DFT results

According to DFT (r2SCAN), La2CoIr4P3 [#115] has a magnetic moment per atom of 0.25 μ_B/atom.
At the r2SCAN+rVV10 level, GaTh5Se4 [I4/m] shows a gallium electric field gradient (Vzz) of 3.49 ×10²¹ V/m², a η of the EFG at Ga of 0.00, a Ga quadrupolar coupling magnitude of 14.4 MHz, a highest ν_NQR(Ga) of 7.21 MHz, a selenium electric field gradient (Vzz) of 1.00 ×10²¹ V/m² and a η of the EFG at Se of 0.15.
According to r2SCAN+rVV10, Rb3Bi2PuS6 [#12] has a largest sphere-integrated spin magnetic moment of 4.75 μ_B.
At the DFT (r2SCAN) level, LiEuTbS3 [C2/m] shows a net magnetic moment excluding Tb 4f moments of 0.00 μB per formula unit.
According to r2SCAN+rVV10 shifted to the HSE06 gap, Rb3KCu2Sb2 [#6] has a refractive index n at 31° from [100] (λ = 589 nm) of 2.64, a principal refractive index at 589 nm (axis inclined 49° to c) of 3.15 and a refractive index for 589 nm light polarised parallel to the b-axis of 3.17.
At the DFT (r2SCAN) level, Nb4W3Mn [#123] shows a nearest-neighbour Nb–Mn distance of 2.75 Å and a nearest-neighbour Nb–W distance of 2.77 Å.
According to DFT (r2SCAN), CrCoRu2 [#123] has a N(EF) of 0.90 per eV per atom.
According to DFT (r2SCAN), Mg3Al2N4 [#15] has an aluminum electric field gradient (Vzz) of 1.41 ×10²¹ V/m², a η of the EFG at Al of 0.87, an Al quadrupolar coupling magnitude of 4.99 MHz and a highest ν_NQR(Al) of 1.35 MHz.
According to DFT (r2SCAN), Ta5Fe4P4 [#87] has a number of electrons in occupied 5d states per Ta atom of 4.2, a centre of gravity of the occupied Ta 5d states with respect to the Fermi energy of -3.36 eV, a number of electrons in occupied 3d states per Fe atom of 6.8, a centre of gravity of the occupied Fe 3d states with respect to the Fermi energy of -2.68 eV, a number of electrons in occupied 3p states per P atom of 3.7 and a centre of gravity of the occupied P 3p states with respect to the Fermi energy of -5.87 eV.
At the r2SCAN+U+rVV10 shifted to the HSE06 gap level, Mn3Sb5O9I3 [#2] shows a refractive index at 589 nm in a direction 31° from the b axis of 2.20, a principal refractive index at 589 nm (axis inclined 42° to c) of 2.29 and a refractive index n at 31° from [100] (λ = 589 nm) of 2.47.
According to r2SCAN+rVV10 shifted to the HSE06 gap, LiCmTe2 [#166] has a RI at 589 nm (polarization ⊥ c) of 3.56 and a c-axis refractive index at 589 nm of 3.18.
According to DFT (r2SCAN), MgTiTeO6 [#163] has a number of electrons in occupied 3d states per Ti atom of 1.9, a mean energy of the filled titanium 3d states measured from the valence band edge of -2.96 eV, a number of electrons in occupied 5s states per Te atom of 0.7, a mean energy of the filled tellurium 5s states measured from the valence band edge of -8.99 eV, a number of electrons in occupied 5p states per Te atom of 1.2 and a mean energy of the filled tellurium 5p states measured from the valence band edge of -5.19 eV.
At the r2SCAN+rVV10 level, Tl2PbInBr6 [#146] shows a magnetic moment per atom of 0.00 μ_B/atom.
According to DFT (r2SCAN), NbCoNiB2 [#119] has a number of electrons in occupied 4d states per Nb atom of 4.1, a centre of gravity of the occupied Nb 4d states with respect to the Fermi energy of -3.49 eV, a number of electrons in occupied 3d states per Co atom of 7.8, a centre of gravity of the occupied Co 3d states with respect to the Fermi energy of -2.29 eV, a number of electrons in occupied 3d states per Ni atom of 8.7 and a centre of gravity of the occupied Ni 3d states with respect to the Fermi energy of -3.02 eV.
According to DFT (r2SCAN), CaV2O6·4H2O [P-1] has an elastic modulus c44 of 24.7 GPa, an elastic modulus c55 of 23.8 GPa, an elastic modulus c66 of 12.1 GPa, an elastic modulus c14 of -6.4 GPa, an elastic modulus c15 of -1.2 GPa and an elastic modulus c16 of 0.5 GPa.
According to r2SCAN shifted to the HSE06 gap, CsKTcF6 [#163] has a photon energy at which the direct absorption coefficient reaches 1 μm⁻¹ of 7.35 eV, a computed optical absorption onset relative to Eg of 2.81 eV, a photon energy at which the direct absorption coefficient reaches 10 μm⁻¹ of 7.73 eV, a 589 nm absorption coefficient due to k-conserving transitions of 0.00 per μm and a theoretical maximum power conversion efficiency of a 0.5 μm thick solar cell from direct absorption of 0.0 %.
At the DFT (r2SCAN) level, GdBiO4 [P21/c] shows a hole effective mass along b of 2.7 mₑ, a m*h (17° off [101]) of 6.7 mₑ and a m*h (17° off [10−1]) of 30 mₑ.
At the r2SCAN+rVV10 level, C8H7ClO3 [#4] shows an energy above the ground-state hull of 232 meV/atom, an atomization energy per atom of 4.99 eV atom⁻¹ and a mass per unit volume of 1.60 g/cm3.
According to DFT (r2SCAN), BaSr2CaPt [#123] has a ΔEf of -0.44 eV atom⁻¹.
According to r2SCAN shifted to the HSE06 gap, CsNa2TcO4 [#121] has a RI at 589 nm (polarization ⊥ c) of 1.85 and a c-axis refractive index at 589 nm of 1.87.
At the DFT (r2SCAN) level, the 119Sn Mössbauer spectrum of Pu3SnC [#221] shows a Sn isomer shift δ (vs. CaSnO3 or SnO2) of 1.69 mm/s and a tin quadrupole splitting Δ of 0.00 mm/s.
At the DFT (r2SCAN) level, TaMoB3 [#63] shows a ρλ product along the least favorable axis of 23.8 ×10⁻¹⁶ Ω m².
At the r2SCAN+rVV10 level, C13H9BrN2 [#2] shows a bulk modulus of 13 GPa.
According to r2SCAN+rVV10, Fr3Sb [Fm-3m] has an electron band mass of 0.13 mₑ.
According to r2SCAN+rVV10, Cs2MgCl4 [#62] has an average volume of cesium atoms by Bader partitioning of 38.7 Å3, an average volume of magnesium atoms by Bader partitioning of 5.8 Å3 and an average volume of chlorine atoms by Bader partitioning of 37.4 Å3.
According to r2SCAN+U+rVV10, Li2AgMnBr6 [#1] has a computed full band gap of the gapped spin channel of 3.67 eV.
At the DFT (r2SCAN) level, FePt5Bi [#123] shows a ΔEf of -0.20 eV atom⁻¹.
At the DFT (r2SCAN) level, La14AlBi [#123] shows a volume per atom of 34.7 Å^3/atom.
According to DFT (r2SCAN), La4YSn3 [#140] has a magnetic moment on the lanthanum atom of 0.12 μ_B and a magnetic moment on the yttrium atom of 0.33 μ_B.
According to DFT (r2SCAN), Sr3Pd7Ga2 [R-3m] has an ε2 at 3 eV excluding the intraband (Drude) term of 9.5 and an ε2 at 5 eV excluding the intraband (Drude) term of 5.0.
At the DFT (r2SCAN) level, Y3Pd2Ga3Ge [#189] shows a computed electronic band gap of 0.00 eV.
At the r2SCAN + spin-orbit coupling level, LiAgThSe3 [#63] shows a r2SCAN-calculated gap including spin-orbit effects of 2.09 eV.